Computed values

compound  symmetry  system  theory  remark  ΔHf [eV atom⁻¹]  measured
CaAuAl4Ge2  R-3m  -  AM05  doubtful: it includes the strain energy of another functional's geometry  -0.39  -
Ta5Ge2C3  R-3m  -  PBEsol  -  -0.57  -
Ge2TeSe6  C2/m  -  r2SCAN+rVV10  -  -0.10  -
MgScZn intermetallic  No. 129  -  r2SCAN  -  -0.18  -
eta-AuSn4  Ccce  started as Aea2  LAK  doubtful: it includes the strain energy of another functional's geometry  0.22  AuSn4 (η, Aea2): formation enthalpy -38.7 kJ/mol, or -0.0802 eV/atom (273 K)
Ga6NP3As2  Pm  -  PBEsol  -  -0.29  -
La3Au2Sn4 intermetallic  No. 12  -  r2SCAN+rVV10  -  -0.88  -
Pd2PtSn4 intermetallic  No. 12  -  r2SCAN  -  -0.43  -
gold tin phosphide (Au2SnP2)  No. 164  -  PET-MAD-S 1.6 (machine-learned potential)  -  0.19  -
MgGa2SiN4  Pmm2  -  LDA  doubtful: it includes the strain energy of another functional's geometry  -0.97  -
Ti4Ni5Ga  P4/mmm  -  MS1  -  -0.41  -
S6Se4VZr4  No. 156  -  HSE06  doubtful: it includes the strain energy of another functional's geometry  -1.49  -
NbS2Se2Sn  No. 164  -  rVV10  -  -0.62  -
O3SiSn  No. 160  -  r2SCAN  -  -1.89  -
BiP2Sc3  No. 194  -  r2SCAN  -  -1.41  -
hafnium tin sulfide (HfSnS4)  No. 10  -  SCAN  doubtful: it includes the strain energy of another functional's geometry  -1.07  -